| Crystal | Space group | System | Functional | Remark | Substitution energy [eV] |
|---|---|---|---|---|---|
| L12 Pt$_3$In | - | yttrium at the indium position, substituted fraction x = 1/8 | optB88-vdW | doubtful: it includes the strain energy of another functional's geometry | -3.10 |
| InAl$_4$PAs$_4$ | Cm, no. 8 | selenium at the phosphorus position, substituted fraction x = 1/5 | TM | doubtful: it includes the strain energy of another functional's geometry | 0.53 |